First-principles data

At the HSE06 level, Na(Zn) in MgZn7Se8 (F-43m) (ordered alloy, 24g site, CN = 4 (Se), mean bond 2.46 Å) shows a Na–Se nearest-neighbour bond length for charge -1 of 2.65 Å and a Δr(Na) from the lattice site, q = -1 of 0.03 Å.